Simulation summary

We ran DFT (PBEsol) on baddeleyite TiO2 and found that its smallest first-neighbour distance of titanium is 1.866 Å and its distance from Ti to its farthest first-shell neighbor is 2.185 Å.